Simulation summary

At the RPBE+D3 level, AlBGa2P4 (Pm, no. 6) (under biaxial strain of -1.5% in the (001) plane) shows a computed lowest direct bandgap of 0.757 eV.
At the PBE level, the Ru-Fe-Bi compound Ru2FeBi (Fm-3m, no. 225) shows a spin polarisation near the Fermi level of -55.06 %, a shear modulus (VRH average) of 58.92 GPa, a Young's modulus E in the Hill approximation of 158.4 GPa, a stiffness matrix element C11 of 239.7 GPa, a stiffness matrix element C12 of 134.6 GPa and a stiffness matrix element C44 of 63.62 GPa.
According to PBEsol+U, CdZnO2 (P3m1) has a computed band gap of 0.00 eV.
At the r2SCAN level, GeSi9 (I-4, no. 82) shows a calculated density of 2.656 g/cc, an average nearest-neighbor distance ⟨dNN⟩ of 2.359 Å, an a-axis length of 8.633 Å, a c lattice constant of 5.460 Å and a mean Ge-site bond distance (CN = 4) of 2.399 Å.